Calculated properties

orthorhombic AlIn<sub>2</sub>GaTe<sub>3</sub>Se in Immm by r2SCAN meta-GGA → volume 26.8 Å^3/atom
monoclinic Bi<sub>4</sub>SbAs<sub>3</sub>Se<sub>6</sub>Te<sub>6</sub> in Pm by PET-OMat-S+D3(BJ) (machine-learned potential) → G<sub>VRH</sub> 20.57 GPa, VRH Young's modulus 52.49 GPa, highest Gamma-point phonon wavenumber of the calculated cell 210.6 cm⁻¹, enthalpy of mixing ΔH<sub>mix</sub> from the Cm end members Bi<sub>2</sub>Sb<sub>2</sub>Se<sub>3</sub>Te<sub>3</sub> and Bi<sub>2</sub>As<sub>2</sub>Se<sub>3</sub>Te<sub>3</sub> 2.273 meV atom⁻¹
L12 yttrium trialuminide by r2SCAN meta-GGA → N(E) within ~0.4 eV of E<sub>F</sub> 0.282 states/eV per atom
hexagonal WZrS<sub>2</sub>Te<sub>2</sub> in P-6m2, Sb<sub>Te</sub> defect, 1 in 8 by r2SCAN+rVV10 (remark: doubtful) → N(E) within ~0.4 eV of E<sub>F</sub> 0.473 states/eV per atom
rhombohedral MgAl<sub>2</sub>O<sub>4</sub> (magnesium aluminium oxide) in R3m, Si<sub>Al</sub> defect (4-fold site), 1 in 8 by r2SCAN meta-GGA → total magnetization of the cell 1 μ_B, largest on-site spin moment 0.313 μ_B
YSc4N5 in C2/m by DFT (PBEsol) → volume 11.8 Å^3/atom
tetragonal silicon(IV) sulfide by HSE06@PBE → theoretical width of the largest electronic gap close to E<sub>F</sub> 4.008 eV, theoretical energy gap between occupied and unoccupied states 4.008 eV
fluorite-type cobalt disilicide, In<sub>Si</sub> defect, 1 in 16 by rev-vdW-DF2 (remark: doubtful: it includes the strain energy of another functional's geometry) → substitution energy E<sub>sub</sub> 1.90 eV
orthorhombic SnPbSi<sub>2</sub>Ge<sub>4</sub> in Fmm2 by DFT (PBEsol) → calculated density 5.493 g/cm^3, average nearest-neighbor distance 2.503 Å, lattice parameter along the a axis 8.259 Å, b 8.322 Å, unit-cell edge length c 11.84 Å, average nearest-neighbor distance around Sn (CN = 4) 2.592 Å
diamond cubic elemental silicon(111), 15.7 Å film, hydrogen-capped by HSE06 hybrid DFT → ionization potential (IP) 5.09 eV
pyrite-type nickel disulphide(001) in Pa-3, 5.5 Å film by DFT (PBE) → work function φ 4.83 eV
monoclinic CoNiBr<sub>4</sub> in C2/m, freestanding sheet, 2 layers by DFT-LDA → work function φ 5.51 eV
cubic NaTlGeF<sub>6</sub>(110) in F-43m, 8.8 Å film by DFT (PBEsol) → average nearest-neighbor distance 1.960 Å, film thickness t from the outermost nuclear positions 8.452 Å, minimum interatomic distance 1.797 Å
orthorhombic Zn<sub>3</sub>CdSe<sub>2</sub>STe in Pmm2 by DFT (PBE) → enthalpy of mixing ΔH<sub>mix</sub> from the Pmm2 end members Cd<sub>4</sub>Se<sub>2</sub>STe and Zn<sub>4</sub>Se<sub>2</sub>STe -0.689 meV atom⁻¹
cubic Mn<sub>3</sub>InC in Pm-3m by r2SCAN meta-GGA (remark: doubtful) → G<sub>VRH</sub> 83.94 GPa, VRH Young's modulus 207.7 GPa, elastic stiffness coefficient c<sub>11</sub> 259.3 GPa, elastic stiffness coefficient c<sub>12</sub> 67.68 GPa, elastic stiffness coefficient c<sub>44</sub> 76.86 GPa, ν (Hill average) 0.237
orthorhombic RuCuAl<sub>2</sub>(110) in Cmme, 8.6 Å film by r2SCAN meta-GGA (remark: doubtful: it includes the strain energy of another functional's geometry) → surface formation energy 1.80 J m-2